First-principles data

Within r²SCAN, BaInGa3 in I-4m2 (+3% biaxial strain in the (001) plane, other dimensions held) is found to have a frequency of the lowest Γ-point optical mode (negative values denote imaginary frequencies) of 50.98 cm-1.
Cl4La4SSe3 in Pm was studied in r²SCAN, where its frequency of the lowest Γ-point optical mode (negative values denote imaginary frequencies) equals 55.35 cm-1, its average high-frequency dielectric constant equals 6.146 and its polarization-averaged long-wavelength refractive index equals 2.479.
TiP2O6F2 in P-3m1 (-1.5% biaxial strain in the (0001) plane) was studied in r2SCAN+D3(BJ), where its frequency of the lowest Γ-point optical mode (negative values denote imaginary frequencies) equals -105.5 cm-1.
Within WC, cesium calcium oxide (Cs2CaO2) in P-3m1 is found to have a frequency of the lowest Γ-point optical mode (negative values denote imaginary frequencies) of 42.80 cm-1.
Ba3P2O8 in R-3m (+2.25% shear strain between [1-100] and [11-20]) was studied in r²SCAN, where its frequency of the lowest Γ-point optical mode (negative values denote imaginary frequencies) equals 64.00 cm-1, its average high-frequency dielectric constant equals 3.111 and its polarization-averaged long-wavelength refractive index equals 1.764. In the lab, unstrained Ba3P2O8 (R-3m) shows a refractive index of 1.645 (at 589 nm, greatest principal value).
zirconium cobalt nickel silicide (ZrCoNiSi2) in I-4m2 (+2% uniaxial strain along [001], other dimensions held) was studied in GGA-PBEsol, where its frequency of the lowest Γ-point optical mode (negative values denote imaginary frequencies) equals 167.5 cm-1.
Ti2MoAu intermetallic in P4/mmm was studied in HSE06, where its frequency of the lowest Γ-point optical mode (negative values denote imaginary frequencies) equals 116.0 cm-1.
CaScGa intermetallic in P4/nmm was studied in PET-MAD-S 1.6 (machine-learned potential), where its frequency of the lowest Γ-point optical mode (negative values denote imaginary frequencies) equals 112.2 cm-1.